Calculated properties

When monoclinic Ga3Y5Ge in Cm is calculated with MACE-MPA-0 (machine-learned potential), the enthalpy of formation is -0.67 eV/atom.
We ran DFT-LDA on the (11-20) surface of Mo2Ru4CuAl in R-3m (10.6 Å film) and found that its calculated E_g is 0.00 eV.
When the neutral Sr vacancy (V(Sr)) in tetragonal Sn3AlAu4Sr2 in P-4m2 (30-atom supercell, elemental reference states) is calculated with DFT (r2SCAN), the defect formation enthalpy ΔH_f is 3.46 eV.
When a neutral H interstitial defect (H(i)) in triclinic RuNb4 in P-1 (35 atoms/cell) is calculated with DFT (r2SCAN), the maximum host-atom displacement Δr_max is 0.067 Å.
When the (001) surface of orthorhombic PtIr2 in Cmcm (9.6 Å slab) is calculated with DFT (r2SCAN), the electronic DOS in a window of about ±0.2 eV centered on the Fermi energy is 1.314 states/eV per atom.
We ran r2SCAN0 on monoclinic Al4CdAs4S in Cm and found that its calculated E_g is 3.16 eV.
We ran DFT (r2SCAN) on a neutral P-on-Sb antisite (site 2 of 5) in In6PSb5 in Cm (36-atom cell, from the pure elements) and found that its defect formation enthalpy ΔH_f is 0.04 eV.
We ran r2SCAN+SOC on the (10-10) surface of trigonal Nb2HfC3 in P-3m1 (5.5 Å slab) and found that its specific surface energy is 3.74 J m-2.